Simulation summary

crystal  symmetry  case  method  remark  result
4H-carborundum  -  Ga dopant on a Si site adjacent to a vanadium dopant on a Si site, on a hexagonal Si lattice site and a quasi-cubic Si lattice site, respectively, total spin moment 1 μB in the -1 charge state and 2 μB in the -2 charge state  HSE06  the pair isn't bound at some charges; such values missed their lab check  full width at half maximum of the emission band at 0 K for hole capture at charge -2 0.43 eV
monoclinic ZrO2  P21/c  Cu on Zr's site, net spin 0 μB at charge -1 and 1 μB at charge -2  DD-r²SCAN  the spin is unsure; such values missed their lab check  spectral width of the emission at T = 0 K (e⁻ capture, initial q = -1) 0.60 eV